Computed values

With DD-r²SCAN, we obtain for copper on a lattice site in diamond-cubic germanium (net spin 1 μB at charge -2 and 0 μB at charge -3) (remark: such values missed their lab check) a reorganization energy in charge state -2, from the optimized geometry of charge state -3 of 0.06 eV, a Huang–Rhys factor on the q = -2 potential energy surface, starting from the q = -3 structure of 4.8, an effective phonon energy at charge -2, -2/-3 configuration coordinate of 11 meV, a reorganization energy in charge state -3, from the optimized geometry of charge state -2 of 0.07 eV, a Huang–Rhys factor on the q = -3 potential energy surface, starting from the q = -2 structure of 5.7 and an effective phonon energy at charge -3, -2/-3 configuration coordinate of 12 meV. Calculations on the (031) twin boundary in the monoclinic phase of HfO2 with r2SCAN (remark: from thin grains and few k-points, so it can be tenths of an eV off) yield a theoretical bandgap of 3.98 eV. Calculations on the 180° domain wall on (100) in tetragonal KNbO3 (at -1% biaxial strain across the polar axis) with PBEsol (remark: not checked against measurements) yield a σDW of 16.8 mJ/m² and a domain-to-domain polarization change, ΔP of 91.0 μC cm⁻². Calculations on the reaction OH* + aniline → NHPh* + H2O on amorphous Si2N2O surface model with NH2, OH and NH groups at respective areal densities of 1.7, 3.4 and 3.4 nm⁻² (1.18 nm² cell, gas at 10 Pa) with transition-state theory on HSE06-D3(BJ)//r²SCAN+rVV10 (remark: r2SCAN+rVV10 missed its lab check on sticking probabilities; its edge-sharing tetrahedra may be unusually reactive; one patch of a glass that a learned potential made; the slab has a lower form; with estimated vibrations) yield a log10 of the net rate per site in s⁻¹ at 150 °C, for this reaction in the absence of competing ones of -11.1, a log10 of the net rate per site in s⁻¹ at 250 °C, for this reaction in the absence of competing ones of -9.1, a log10 of the net rate per site in s⁻¹ at 350 °C, for this reaction in the absence of competing ones of -7.8 and a log10 of the net rate per site in s⁻¹ at 450 °C, for this reaction in the absence of competing ones of -6.8. Calculations on the gas-phase reaction Ta(OH)4 → Ta(OH)3 + OH with ωB97M-V//PBE0-D3(BJ) (remark: not checked against measurements) yield a ΔH_diss(298 K) of the bond of 425.9 kJ mol⁻¹, a Gibbs free energy of reaction at 298 K and 1 bar of 383 kJ mol⁻¹, a Gibbs free energy of reaction at 500 K and 1 bar of 354 kJ mol⁻¹ and a Gibbs free energy of reaction at 700 K and 1 bar of 325 kJ mol⁻¹. With LAK on r²SCAN geometries, we obtain for an O atom (bonded to 1 In, 2 Ga and 1 Zn at 1.92 to 2.27 Å) in amorphous In-Ga-Zn oxide (In:Ga:Zn = 4:1:1) (defect-free, quenched sample 4) (remark: such values missed their lab check; a learned potential made the glass; the sign means little, as η is near 1) an oxygen-17 quadrupolar coupling C_Q of 2.70 MHz. With transition-state theory on HSE06-D3(BJ)//r²SCAN+rVV10, we obtain for the reaction O-H* + Ni(acac)2 → O-Ni(acac)* + Hacac (first ligand exchange) on SiO2(101) surface (α-cristobalite) bearing 4.9 OH/nm² as single silanols (1.63 nm² cell) (remark: r2SCAN+rVV10 missed its lab check on barriers; a spin crossing wasn't calculated; its electronic state is in doubt; the products lie above the transition state) a log10 of the rate constant in s⁻¹ from the adsorbed state at 100 °C of 1.6, a log10 of the rate constant in s⁻¹ from the adsorbed state at 200 °C of 4.0, a log10 of the rate constant in s⁻¹ from the adsorbed state at 300 °C of 5.6 and a log10 of the rate constant in s⁻¹ from the adsorbed state at 400 °C of 6.6. With rev-vdW-DF2, we obtain for H2O on the N/Ti-terminated (100) surface of TiN a ΔZPE_ads of 0.08 eV, a net adsorbate charge (Bader partitioning of the electron density) of -0.02 e, an adsorption-induced work function change at a coverage of one adsorbate per 1.07 nm² of -0.15 eV and a highest harmonic vibrational frequency of the adsorbate of 3633 cm-1. Calculations on an O atom (bonded to 4 Ga; 3.22 Å from the defect) at interstitial H (charge -1; as a hydroxyl; nearest metals Ga at 2.6 Å, Ga at 2.6 Å, Ga at 2.8 Å, Ga at 2.9 Å and Ga at 3.1 Å) in a-Ga2O3 with HSE06 on r²SCAN geometries (remark: such values missed their lab check; a learned potential made the glass; metals trap two of the electrons, and in HSE06 such forms are almost never as stable as charge +1; includes a lasting rearrangement of the glass) yield an oxygen-17 quadrupolar coupling C_Q of -3.75 MHz. Calculations on interstitial H in amorphous In-Zn oxide (In:Zn = 1:3) (153-atom sample no. 7) with HSE06 (relaxed in HSE06) (remark: a learned potential made the glass; not checked against measurements; the RPA puts such levels lower in energy) yield a depth of the (+1/-1) level below the conduction band edge with each charge state at its most stable site and only the hydride counted at -1 of -1.17 eV and an energy separation EC − ET for the +1/-1 transition between the lowest-energy sites of the two charge states of -0.94 eV. With LAK on r²SCAN geometries, we obtain for an O atom (bonded to 3 In and 1 Ga; 3.62 Å from the defect) at interstitial H (charge -1; as H on metal; nearest metals In at 1.9 Å, In at 2.0 Å, In at 3.2 Å, In at 3.4 Å and In at 3.5 Å) in amorphous InGaO_x (In/Ga = 3/1) (remark: such values missed their lab check; a learned potential made the glass; usually not the lowest form at this charge) an oxygen-17 quadrupolar coupling C_Q of -2.24 MHz. With PBEsol on r²SCAN geometries, we obtain for the APB on (110) in cubic zinc monosulfide in F-43m (after sliding sideways from the ideal structure, with 10×10²⁰ free holes per cm³) (remark: not checked against measurements) a planar fault energy of 1983 mJ/m². Calculations on t-phase Hf0.5Zr0.5O2 (space group P42/nmc) with 12.5 cation% Y and 12.5 cation% Nb (stress-free, one quasi-random Hf12Zr12Y4Nb4O64 cell) with LDA (remark: the same calculation in r2SCAN+rVV10 missed its lab check) yield a mean static relative permittivity at constant strain of 35.7, a smallest principal component of the clamped static dielectric tensor of 24.3, a middle eigenvalue of the static dielectric tensor at fixed strain of 38.6 and a largest principal static dielectric constant at fixed strain of 44.2. Calculations on one Ru adatom on strained Ti(0001) (εxx = εyy = +1.5%) with r²SCAN+rVV10 (remark: this method missed its lab check on metal adatoms) yield an E_ads (vs. isolated atom, negative = bound) of -6.401 eV. With r2SCAN, we obtain for interstitial fluorine in α-tellurium(IV) oxide a nearest-neighbor F-Te distance (charge state +1) of 1.86 angstrom and a nearest-neighbor F-Te distance (charge state -1) of 2.25 angstrom. Calculations on the reaction N-H* + Hf(MeCp)2Me(OMe) → N-Hf(MeCp)2Me* + MeOH (Hf(MeCp)2Me(OMe) = methoxo(methyl)bis(methylcyclopentadienyl)hafnium) on non-crystalline Si3N4 with 4.3 surface NH2 and 4.3 surface NH per square nanometer (1.16 nm² cell, gas at 10 Pa) with transition-state theory on optB88-vdW//r²SCAN+rVV10 (remark: r2SCAN+rVV10 missed its lab check on sticking probabilities; its edge-sharing tetrahedra may be unusually reactive; one patch of a glass that a learned potential made; the slab has a lower form) yield a log10 of the net rate per site in s⁻¹ at 150 °C, for this reaction in the absence of competing ones of -2.6, a log10 of the net rate per site in s⁻¹ at 250 °C, for this reaction in the absence of competing ones of -3.0, a log10 of the net rate per site in s⁻¹ at 350 °C, for this reaction in the absence of competing ones of -3.4 and a log10 of the net rate per site in s⁻¹ at 450 °C, for this reaction in the absence of competing ones of -3.6. Calculations on the gas-phase ligand exchange SiCl4 + SiH(CH3)3 → SiHCl3 + SiCl(CH3)3 with PBE0-D3(BJ)//ωB97X-D3(BJ) (remark: not checked against measurements) yield a 298 K activation enthalpy for the singlet channel measured from the separated-reactant asymptote of 152.4 kJ mol⁻¹. Calculations on the elementary step CH3CH2CH3* + * → CH3CH2CH2* + H* on NbSi2(10-12) with Si termination with optB88-vdW//rev-vdW-DF2 (remark: not checked against measurements) yield a reaction energy at infinite separation of the adsorbed species of -0.30 eV. Calculations on the gas-phase DEA reaction BHFCl + e⁻ → BHF⁻ + Cl with PBE0-D3(BJ)//ωB97X-D3(BJ) (remark: not checked against measurements) yield a thermodynamic threshold (T = 0 K) of 5.08 eV. With ωB97X-D3(BJ), we obtain for gaseous ZnCl2(PH3)⁺ (doublet, in loosely held pieces, cation of: dichloro(phosphine)zinc) (remark: DFT may falsely share the charge between the ion's pieces) a minimum internuclear distance r_min(Zn–Cl) of 2.055 angstrom and a d(Zn–P) of 4.027 angstrom. Calculations on the gas-phase reaction Co(acac)(C4H6) → Co(acac) + butadiene (C4H6: butadiene, acac: acetylacetonato) with ωB97M(2)//PBE0-D3(BJ) (remark: not checked against measurements; a ground state's spin is unsure) yield a ΔH_diss(298 K) of the bond of 218.4 kJ mol⁻¹. Calculations on the surface reaction cyclo[C(CHC)CH(O)CHCHCHCH](ads) → cyclo[C(CHC)CH(O)CHCCHCH](ads) + H(ads) on Ru(10-11) with r²SCAN+rVV10//rev-vdW-DF2 (remark: the same calculation in rev-vdW-DF2 missed its lab check) yield an activation energy from the adsorbed reactant of 0.68 eV. Calculations on oxygen vacancy near the interface of silicon (001) with Si4O5N2 (4.7 Å into the amorphous Si4O5N2 from interface 1, total charge 0, reaction: among the atoms of Si-Si + H2O, a step that breaks O-H and forms Si-H) with r2SCAN (remark: one path at one site in one model; a more direct path may be much lower; may include a change elsewhere in the stack; not checked against measurements) yield a forward reaction barrier of 0.18 eV and a back-reaction barrier, Eb,rev of 3.53 eV. Calculations on gaseous ZrCl3(NEtMe)⁺ (doublet, cation of: trichloro(ethylmethylamido)zirconium) with ωB97X-D3(BJ) yield a stockholder (Hirshfeld) charge on Zr of 0.72 e, a net charge on each Cl atom from Hirshfeld population analysis of -0.09 e, a Hirshfeld charge on the NEtMe ligand of 0.54 e, a Hirshfeld spin density on Zr of 0.04, a Hirshfeld spin density on each chlorine atom of 0.01 and a Hirshfeld spin population (Nα − Nβ) of the N(Et)Me group of 0.94.